InP (#216), undissociated 60° dislocation, Burgers vector 1/2⟨110⟩, line along ⟨110⟩, glide plane (111), core structure: glide set, with a 5/7 ring and a single period, dipole array with cores 20 Å apart | HSE06 on r2SCAN geometries (remark: this method missed its lab check) | highest filled level above the bulk valence band (over both cores, with a bulk gap of 1.36 eV) 0.24 eV | lowest empty level above the bulk valence band (over both cores, with a bulk gap of 1.36 eV) 1.20 eV
CdTe (F-43m), Frank partial of vacancy type, Burgers vector 1/3⟨111⟩, line along ⟨110⟩, fault plane (111), lowest core structure found, dipole array with cores 22 Å apart | dielectric-dependent r2SCAN hybrid on r2SCAN geometries (remark: the same calculation in HSE06 missed its lab check) | highest filled level above the bulk valence band (over both cores, with a bulk gap of 1.82 eV) 0.86 eV | lowest empty level above the bulk valence band (over both cores, with a bulk gap of 1.82 eV) 1.79 eV
Ge (#227), vacancy-type Frank partial dislocation, partial with b = 1/3⟨111⟩ bounding a (111) stacking fault, ξ ∥ ⟨110⟩, lowest-energy core of those found, dipole supercell with cores 16 Å apart | dielectric-dependent r2SCAN hybrid on r2SCAN geometries (remark: the same calculation in HSE06 missed its lab check; the cell has little or no gap, so it may not be converged; an electronic state is unsure) | highest filled level above the bulk valence band (with a bulk gap of 0.59 eV) -0.01 eV | lowest empty level above the bulk valence band (with a bulk gap of 0.59 eV) 0.10 eV